Computed values

Within DFT (PBE), the point defect Ge(Si) in orthorhombic ZrSi2 in #70 (1 of 24 replaced) is found to have a length of lattice vector a of 5.118 angstrom, a cell length b of 8.709 angstrom, a lattice parameter c of 9.000 angstrom, an average distance from the dopant site to its 14 nearest neighbors of 3.004 angstrom and an atomic volume change ΔΩ/Ω_0 of 0.412 %.